DFT results

| formula | symmetry | case | theory | quadrupole coupling eQVzz/h of ²⁷Al [MHz] | net spin on the atom (in its Voronoi cell) [electrons] |
|---|---|---|---|---|---|
| wurtzite AlN | No. 186 | N self-interstitial adjacent to an Y-on-Al substitution, charge +2, spin 1/2, about C1 symmetry, nucleus: Al with 4 N at 1.82 to 1.96 Å, 2.79 Å from the atom with the most spin | PBEsol on HSE06 geometries | 18.0 | 0.029 |